First-principles data

crystal, space group, case, theory, "DD-RSH-CAM depth of the deepest anion vacancy defect level, measured from the nearer of the VBM and CBM [eV]"
ZnGa2SnN4, I-42m, N vacancy, the study of a defect in DD-RSH-CAM (on r2SCAN's structures), 0.34